Calculated properties

- Mg5Rh6Sn in Cmmm, #65, (010) slab, 6.6 Å film: r2SCAN+D3(BJ) E_surf 2.2 J/m^2
- CoPt8 in I4/mmm, (100) surface, 16.5 Å film: HSE06 (remark: doubtful: it includes the strain energy of another functional's geometry) E_surf 2.2 J/m^2
- β-PtO2 in Pnnm, #58, (001) slab, 4.7 Å film: SevenNet-0 (machine-learned potential) E_surf 1.7 J/m^2
- AgAlO2 in I-42d, #122, (110) slab, 10.5 Å film: r2SCAN E_surf 1.5 J/m^2
- Pt2PdTe6 in P-31m, (11-20) surface, 10.5 Å film: HSE06 (remark: doubtful: it includes the strain energy of another functional's geometry) E_surf 0.5 J/m^2
- RuIr in P-3m1, #164, (10-10) slab, 7.0 Å film: r2SCAN+rVV10 (remark: doubtful: it includes the strain energy of another functional's geometry) E_surf 3.3 J/m^2
- CoPt2Cu4 in Immm, #71, (100) slab, 6.7 Å film: MACE-MPA-0 (machine-learned potential) E_surf 1.7 J/m^2
- SrPtGa in P-6m2, #187, (11-20) slab, 4.3 Å film: PBEsol E_surf 0.9 J/m^2
- Ti3Nb3GeSi2 in P-62m, (10-10) surface, 17.7 Å film: r2SCAN+D3(BJ) E_surf 3.0 J/m^2
- V4AlC2P in P-6m2, #187, (11-20) slab, 7.4 Å film: HSE06 (remark: doubtful: it includes the strain energy of another functional's geometry) E_surf 3.0 J/m^2
- La2AuZnSi2 in P-6m2, (11-20) surface, 10.6 Å film: HSEsol (remark: doubtful: it includes the strain energy of another functional's geometry) E_surf 1.4 J/m^2
- In4AlN5 in Cm, (010) surface, 5.1 Å film: PET-MAD-S 1.6 (machine-learned potential) E_surf 1.6 J/m^2
- HgS in P4_2/mnm, #136, (100) slab, 14.3 Å film: HSEsol+SOC (remark: doubtful: it includes the strain energy of another functional's geometry) E_surf 0.2 J/m^2
- ScCoGe in P-62m, #189, (10-10) slab, 22.0 Å film: HSE06 (remark: doubtful: it includes the strain energy of another functional's geometry) E_surf 2.2 J/m^2
- LaScSe2 in R-3m, #166, (11-20) slab, 11.9 Å film: HSE12s (remark: doubtful: it includes the strain energy of another functional's geometry) E_surf 0.8 J/m^2
- MgPtAs in F-43m, (110) surface, 8.6 Å film: PBEsol E_surf 1.0 J/m^2